{"formula": "Mg8Pd2Sn", "sg": "C2/m, #12", "xc": "r2SCAN", "average volume of magnesium atoms by Bader partitioning [Å^3]": 9.2, "average volume of palladium atoms by Bader partitioning [Å^3]": 52.2, "average volume of tin atoms by Bader partitioning [Å^3]": 56.1}
{"formula": "Ca2Ni3CuAs4", "sg": "P-4m2", "xc": "r2SCAN", "average volume of calcium atoms by Bader partitioning [Å^3]": 13.1, "average volume of nickel atoms by Bader partitioning [Å^3]": 13.9, "average volume of copper atoms by Bader partitioning [Å^3]": 13.8, "average volume of arsenic atoms by Bader partitioning [Å^3]": 20.8}
{"formula": "Sr2RhF7", "sg": "P2_1/c, #14", "xc": "r2SCAN", "average volume of strontium atoms by Bader partitioning [Å^3]": 16.2, "average volume of rhodium atoms by Bader partitioning [Å^3]": 11.9, "average volume of fluorine atoms by Bader partitioning [Å^3]": 13.5}
{"formula": "AcH(CN2)", "sg": "P2_1/m, #11", "xc": "r2SCAN", "average volume of actinium atoms by Bader partitioning [Å^3]": 22.4, "average volume of carbon atoms by Bader partitioning [Å^3]": 6.7, "average volume of nitrogen atoms by Bader partitioning [Å^3]": 17.0, "average volume of hydrogen atoms by Bader partitioning [Å^3]": 9.3}
{"formula": "BaCa2LaRu", "sg": "P4/mmm", "xc": "r2SCAN", "average volume of barium atoms by Bader partitioning [Å^3]": 44.0, "average volume of calcium atoms by Bader partitioning [Å^3]": 22.7, "average volume of lanthanum atoms by Bader partitioning [Å^3]": 36.5, "average volume of ruthenium atoms by Bader partitioning [Å^3]": 58.2}
{"formula": "PdPt2Au9", "sg": "P4/mmm, #123", "xc": "r2SCAN", "average volume of palladium atoms by Bader partitioning [Å^3]": 15.3, "average volume of platinum atoms by Bader partitioning [Å^3]": 17.3, "average volume of gold atoms by Bader partitioning [Å^3]": 17.0}
{"formula": "Y3Co2Sn3", "sg": "Cmcm, #63", "xc": "r2SCAN", "average volume of yttrium atoms by Bader partitioning [Å^3]": 16.9, "average volume of cobalt atoms by Bader partitioning [Å^3]": 19.7, "average volume of tin atoms by Bader partitioning [Å^3]": 29.8}
{"formula": "Tc3Se4I", "sg": "P2_1/c, #14", "xc": "r2SCAN+rVV10", "average volume of technetium atoms by Bader partitioning [Å^3]": 13.6, "average volume of selenium atoms by Bader partitioning [Å^3]": 28.6, "average volume of iodine atoms by Bader partitioning [Å^3]": 44.2}
{"formula": "SrCoSbO5", "sg": "C2/c", "xc": "r2SCAN+U", "average volume of strontium atoms by Bader partitioning [Å^3]": 16.6, "average volume of cobalt atoms by Bader partitioning [Å^3]": 9.9, "average volume of antimony atoms by Bader partitioning [Å^3]": 8.9, "average volume of oxygen atoms by Bader partitioning [Å^3]": 14.4}
{"formula": "Ba6Ag2S", "sg": "P2_1/c, #14", "xc": "r2SCAN", "average volume of barium atoms by Bader partitioning [Å^3]": 42.5, "average volume of silver atoms by Bader partitioning [Å^3]": 58.0, "average volume of sulfur atoms by Bader partitioning [Å^3]": 35.3}
{"formula": "Sc10Sn3As3", "sg": "P-62m, #189", "xc": "r2SCAN", "average volume of scandium atoms by Bader partitioning [Å^3]": 14.0, "average volume of tin atoms by Bader partitioning [Å^3]": 36.2, "average volume of arsenic atoms by Bader partitioning [Å^3]": 31.5}
{"formula": "Am5Ta2O12", "sg": "C2/m", "xc": "r2SCAN", "average volume of americium atoms by Bader partitioning [Å^3]": 18.7, "average volume of tantalum atoms by Bader partitioning [Å^3]": 9.1, "average volume of oxygen atoms by Bader partitioning [Å^3]": 14.2}